Calculated properties

## Mo3Si [Pm-3n], Ge on Si's site
r²SCAN results
remark: not checked against measurements
solution energy of Ge relative to bulk Ge and bulk Si: 0.70 eV